phonons at Γ and the response to a field (r²SCAN+D4) gives ZrBr2 in P63/mmc (temperature: 600, bands: hse06, carriers: electrons, doping: 19) a static permittivity, as AMSET was given it of 9.7 and a polar phonon's effective energy of 31 meV. r²SCAN+rVV10 predicts that a (110) slab of ordered ReSe0.5S1.5 in #44 has an ionization potential of 5.06 eV. Boltzmann equation in PET-MAD, on a structure that the potential relaxed and DFT didn't gives NaAsS2 in C2/c (temperature: 300) a mean lattice thermal conductivity at 300 K by the Boltzmann equation in a learned potential of 0.71 W/(m K), a lattice thermal conductivity in its best direction at 300 K by the Boltzmann equation in a learned potential of 0.77 W/(m K), a lattice thermal conductivity in its worst direction at 300 K by the Boltzmann equation in a learned potential of 0.62 W/(m K), a ratio of the best direction's lattice thermal conductivity to the worst's at 300 K by the Boltzmann equation in a learned potential of 1.25, a mean lattice thermal conductivity with one isotope of each element at 300 K by the Boltzmann equation in a learned potential of 0.71 W/(m K) and a mean width of the phonons, as a share of their frequency, at 300 K by the Boltzmann equation in a learned potential of 4.72 %. DFT-r2SCAN predicts that Nb4Ca2SrNaO12 in #6 has a density of 5.07 g/cm³, an energy above competing phases of 26 meV/atom, a cohesive energy of 6.35 eV/atom and a states at Fermi level of 0.26 per eV per atom.